Simulation summary

When Ge at the coincidence-site interface formed by Ru(0001) and 3C-SiC(111) with Si termination (most stable site, one solute atom per 0.76 nm², matched at 4:3 surface cells, rotated by 30°, SiC strained by 1.4% and 1.4%) is calculated with r2SCAN meta-GGA (remark: an idealized interface, with no sites tried inside the SiC), the shortest Ge-Ru distance from the solute is 2.57 Å, the shortest Ge-C distance from the solute is 2.99 Å, the shortest Ge-Si distance from the solute is 3.05 Å, the Bader charge of the Ge solute is 0.23 e, the local magnetic moment of the Ge solute from Hirshfeld analysis is 0.00 μ_B and the Voronoi atomic volume of segregated Ge is 14.5 Å³.